Simulation summary

CuIn₂GeO₆ [No. 11] / r²SCAN (remark: the magnetic order is undecided) / maximum atomic magnetic moment μ_max: 0.66 μB / saturation magnetization: 0.03 T / FM stabilisation energy against the most favourable competing order: -8 meV per magnetic atom
ZnHf₂O₅ [No. 63] / r²SCAN / crystallographic density D_x: 7.81 g cm⁻³ / energy above the convex hull of competing phases: 84 meV per atom / cohesive energy: 6.73 eV/atom
BaSrYTaO₆ [No. 4] / r²SCAN / crystallographic density D_x: 6.71 g cm⁻³ / energy above the convex hull of competing phases: 11 meV per atom / cohesive energy: 6.76 eV/atom
cobalt(II) orthosilicate [No. 70] / HSE / calculated direct band gap: 4.23 eV
K₆CdP₂Te [No. 166] / r²SCAN / magnetic moment per atom: 0.00 μB/atom
LiBi2VO6 [Cc] / r2SCAN+rVV10 / ΔH_f: -1.97 eV/atom
AgAsSe₂ [No. 166] / r²SCAN / crystallographic density D_x: 6.60 g cm⁻³ / energy above the convex hull of competing phases: 69 meV per atom / cohesive energy: 2.78 eV/atom
ZrMnOs [No. 74] / r²SCAN / ΔH_f: -0.41 eV/atom
RbK3Si4 [P-43n] / LAK / calculated E_g: 1.88 eV
Ti₂FeRh₂Sn₂ [No. 115] / r²SCAN / ΔH_f: -0.58 eV/atom
ScRuMoO6 [Pmmn] / r²SCAN / crystallographic density D_x: 5.58 g cm⁻³ / energy above the convex hull of competing phases: 55 meV per atom / cohesive energy: 5.95 eV/atom / DOS at E_F: 0.11 per eV per atom
Ra₂Ba₄Au₃Sb₃ [No. 164], (011̄2)-oriented surface / r2SCAN+rVV10 / γ_surf: 0.60 J m-2
NaHgAs [No. 139] / r2SCAN+rVV10 / average volume per atom: 33.4 A^3/atom
Sr₂ScO₃Cl [No. 129], (001)-oriented surface / r2SCAN+rVV10 / γ_surf: 0.29 J m-2
Ni₅SiB₂ [No. 140], (112)-oriented surface, no spin / r²SCAN / vacuum work function: 4.70 eV
GeTeSe [P3m1] / r2SCAN+rVV10 / ΔH_f: -0.01 eV/atom